Crystal & Space group & Case & lab value & Theory & Remark & Result \\
\hline
YLuO3 & R32 & -1% biaxial strain in the (11-20) plane & - & DFT-PBE & - & electron effective mass m* 0.44 m₀ \\
cubic Na$_3$As (trisodium arsenide) & Fm$\bar{3}$m & uniaxial strain ∥ [110]: -0.5% & - & GW (G₀W₀@PBE) & - & theoretical smallest direct gap 0.724 eV \\
CaCdCo5Zn5 & P3m1 & - & - & DFT (r2SCAN) & - & DOS near E$_F$ (about ±0.4 eV) 0.696 states/eV per atom; spin polarization around the Fermi energy -52.83 %; max. atomic spin moment m$_s$ 1.840 Bohr magnetons \\
NaLaTi2O6 & I-42m & - & - & DFT-PBEsol & - & lowest ω$_{opt}$(Γ) (< 0 if imaginary) -64.25 cm-1 \\
monoclinic MgZnO$_2$ & Cm & - & - & DFT-PBEsol & - & ε$_s$ 7.6 \\
GaInPSb & R3m & +1.6% uniaxial strain along [0001] & - & DFT-PBEsol & without LO-TO splitting & maximum zone-center phonon frequency (no LO-TO splitting) 321 cm-1 \\
orthorhombic LiCaN & Pnma & - & - & GW (G₀W₀@PBE) & - & theoretical smallest direct gap 2.095 eV \\
trigonal LaTiO$_3$ (lanthanum titanium trioxide) & P3m1 & - & - & DFT-PBEsol & - & ΔH$_f$ -2.98 eV/atom \\
tetragonal TiCo$_2$Al & P4/mmm & uniaxial strain ∥ [001]: -0.8% & - & DFT (LDA) & - & atomic volume 11.6 Å³ per atom \\
cubic Mg$_3$CdO$_4$ & Pm$\bar{3}$m & -1% biaxial strain parallel to (001) & - & DFT-PBEsol & without LO-TO splitting & maximum zone-center phonon frequency (no LO-TO splitting) 594 cm-1 \\
Sr2HfZrO6 & P4/m & - & - & DFT-PBEsol & - & elastic constant C$_{13}$ 97.65 GPa; elastic constant C$_{33}$ 375.2 GPa; elastic constant C$_{44}$ 93.64 GPa; Poisson's ratio (Voigt–Reuss–Hill average) 0.242; longitudinal wave velocity of the polycrystalline aggregate 6.669 km s⁻¹; aggregate shear-wave velocity V$_S$ 3.889 km s⁻¹ \\
cinnabar (HgS) & P3221 & - & - & PET-OMat-S+D3(BJ) (machine-learned potential) & - & lowest ω$_{opt}$(Γ) (< 0 if imaginary) 37.80 cm-1 \\
orthorhombic SiCN$_2$H$_5$BrCl$_2$ & Pmm2 & - & - & rev-vdW-DF2 & - & atomic volume 15.0 Å³ per atom \\
orthorhombic SnO$_2$ (tin(IV) oxide) & Fddd & - & SnO2 (P42/mnm): electron mass 0.3 m_e (density-of-states) & PBE+D3 & - & electron effective mass m* 0.37 m₀ \\
PbSrTi2O6 & P4/mmm & at 20 GPa & - & DFT-PBE & - & atomic volume 11.3 Å³ per atom \\
Zr2TiS6 & C2/m & - & - & rev-vdW-DF2 & - & atomic volume 21.2 Å³ per atom \\